Calculated properties

compound & symmetry & system & functional & remark & energy of the overall reaction per atom removed [eV] \\
\hline
α-AlF3(01-12) at its sixfold site & - & reaction Al* + 3 F* + SiI4(g) → Al vacancy + AlF2I(g) + SiFI3(g) at a top Al atom (originally bonded to 6 F), 1.92 nm² cell & ωB97M-V//r2SCAN+rVV10 & r2SCAN+rVV10 missed its lab check on which materials etch & 5.27 \\
GaF₃ bulk & R-3c & etch reaction GaF3(s) + PEt3(g) → GaF3(PEt3)(g) & HSE06-D3(BJ)//r2SCAN+rVV10 & only r2SCAN+rVV10 has a lab check's verdict & 0.60 \\
chlorinated monoclinic HfO2(-111), with 9.2 Cl per nm² & - & reaction Hf* + 4 Cl* + 2 H2O(g) → Hf vacancy + HfCl2(OH)2(g) + 2 HCl(g) at a top Hf atom (originally bonded to 4 O and 3 Cl), 1.31 nm² cell & rev-vdW-DF2//r2SCAN+rVV10 & r2SCAN+rVV10 missed its lab check on which materials etch; includes the strain of a crowded layer; may include a rearrangement of the surface & 1.29 \\
non-crystalline ZrF₄ & - & reaction Zr* + 4 F* + HNMe2(g) → Zr vacancy + ZrF3(NMe2)(g) + HF(g) at a top Zr atom (originally bonded to 6 F), 1.39 nm² supercell & rev-vdW-DF2//r2SCAN+rVV10 & r2SCAN+rVV10 missed its lab check on which materials etch; one site of one small amorphous model & 3.48 \\
ScF₃(100) surface at a six-coordinate site & - & reaction Sc* + 3 F* + 2 SiBr4(g) → Sc vacancy + ScFBr2(g) + 2 SiFBr3(g) at a top Sc atom (originally bonded to 6 F), 1.62 nm² supercell & ωB97M-V//r2SCAN+rVV10 & r2SCAN+rVV10 missed its lab check on which materials etch; includes a rearrangement of the surface; the vacancy's form may be peculiar to r2SCAN+rVV10 & 3.71 \\
(111) surface of CdF₂ & - & reaction Cd* + 2 F* + 2 SiCl4(g) → Cd vacancy + CdCl2(g) + 2 SiFCl3(g) at a top Cd atom (originally bonded to 7 F), 1.50 nm² supercell & ωB97M-V//r2SCAN+rVV10 & r2SCAN+rVV10 missed its lab check on which materials etch & 1.94 \\
non-crystalline HfOF₂ & - & reaction Hf* + 4 F* + pyridine(g) → Hf vacancy + HfF4(py)(g) (py = pyridine) at a top Hf atom (originally bonded to 6 F), 1.39 nm² supercell & rev-vdW-DF2//r2SCAN+rVV10 & not checked against measurements; one site of one small amorphous model & 1.20 \\
PdCl₂ bulk & Pnnm & etch reaction PdCl2(s) + CF3COOH(g) → PdCl(CF3COO)(g) + HCl(g) & HSE06-D3(BJ)//r2SCAN+rVV10 & only r2SCAN+rVV10 has a lab check's verdict & 3.27 \\
surface-fluorinated bixbyite In₂O₃(111) (F coverage: 3.4 atoms/nm²) & - & reaction In* + 3 F* + 2 PEt3(g) → In vacancy + InF3(PEt3)2(g) at a top In atom (originally bonded to 3 O and 3 F), 1.78 nm² supercell & HSE06-D3(BJ)//r2SCAN+rVV10 & not checked against measurements & 3.14 \\
CaF₂ bulk & Fm-3m & etch reaction CaF2(s) + 2 H(Me2amd)(g) → Ca(Me2amd)2(g) + 2 HF(g) (Me2amd = N,N'-dimethylacetamidinate) & RPBE//r2SCAN+rVV10 & only r2SCAN+rVV10 has a lab check's verdict & 4.10 \\
(001) surface of SnF₄ & - & reaction Sn* + 4 F* + 4 HBr(g) → Sn vacancy + SnBr4(g) + 4 HF(g) at a top Sn atom (originally bonded to 6 F), 1.65 nm² supercell & ωB97M-V//r2SCAN+rVV10 & r2SCAN+rVV10 missed its lab check on which materials etch & 2.05 \\
SrF₂ bulk & Fm-3m & etch reaction SrF2(s) + 2 HCOOH(g) → Sr(HCOO)2(g) + 2 HF(g) & RPBE//r2SCAN+rVV10 & only r2SCAN+rVV10 has a lab check's verdict & 2.77 \\
(0001) surface of fluorinated α-Al₂O₃, 10.2 F atoms/nm² & - & reaction Al* + 3 F* + HCl(g) → Al vacancy + AlF2Cl(g) + HF(g) at a top Al atom (originally bonded to 3 F and 3 O), rebuilt surface geometry, in-plane cell area 1.37 nm² & HSE06-D3(BJ)//r2SCAN+rVV10 & r2SCAN+rVV10 missed its lab check on which materials etch; the surface has many rebuilt forms, and lower ones may exist & 4.72 \\
CaO bulk & Fm-3m & etch reaction CaO(s) + 2 CH3OH(g) → Ca(OCH3)2(g) + H2O(g) & RPBE//r2SCAN+rVV10 & only r2SCAN+rVV10 has a lab check's verdict & 1.81 \\
(100) surface of HfF₄ & - & reaction Hf* + 4 F* + 2 iPrOH(g) → Hf vacancy + HfF2(OiPr)2(g) + 2 HF(g) at a top Hf atom (originally bonded to 6 F), 1.52 nm² supercell & r2SCAN+rVV10 & this method missed its lab check on which materials etch & 4.40 \\
(010) surface of YF₃ & - & reaction Y* + 3 F* + 2 HI(g) → Y vacancy + YFI2(g) + 2 HF(g) at a top Y atom (originally bonded to 8 F), 1.66 nm² supercell & r2SCAN+rVV10 & this method missed its lab check on which materials etch & 6.67 \\